Computed values

crystal & symmetry & system & functional & remark & axial hyperfine parameter b of ⁹¹Zr (defined by A∥ = a + 2b) [MHz] \\
\hline
ordered Hf$_{0.5}$Zr$_{0.5}$O$_{2}$ & Pc & $\mathrm{V_{O}}$-$\mathrm{F_{O}}$ pair, polar orthorhombic phase, Hf and Zr in alternate (001) planes, charge 0, spin 1/2, on the O site with 2 Hf and 1 Zr at a mean 2.11 Å and the O site with 2 Hf and 2 Zr at a mean 2.19 Å, about C1 symmetry, nucleus: Zr with 7 O at 2.03 to 2.30 Å, 3.56 Å from the atom with the most spin & HSE06 & hardly checked against measurements for such a metal; the orbital term is left out, and may be large; the isotropic part lacks core polarization & -0.51 \\